DFT results

r2SCAN+rVV10 run on p(2×1)-O/Mo(110) (0.5 ML, threefold hollow), surface Mo atom (bonded to O and 9 Mo, and to N of the adsorbate; 1.1 Å below the adsorbate-free surface's top heavy atom) beside adsorbed atomic N, coverage 0.89 per nm² finished: bond length d(Mo-O) = 1.98 Å, smallest bonded Mo–Mo distance = 2.54 Å, upper end of the Mo–Mo bond-length range = 3.22 Å, bond length between surface Mo and adsorbate N = 1.95 Å